According to r2SCAN+rVV10, an unsupported 6-cation-layer HfO2 (-111) slab cleaved from the monoclinic P21/c phase (bare, doped with 1 Ta for Hf and 1 N for O per 44 Å² cell, dopants in the outermost cation layer) (remark: not checked against measurements) has a solution energy (taking up monoclinic TaON and giving off monoclinic HfO2) of 0.088 eV per Ta and a change on doping in the vacuum-level step (face near the dopants minus far face) of -0.28 eV.